Simulation summary

r2SCAN+rVV10 predicts that the barium silver bismuth antimonide Ba2Ag3BiSb4 (P-4m2) has a DOS at the Fermi level (SOC included) of 0.21 per eV per atom.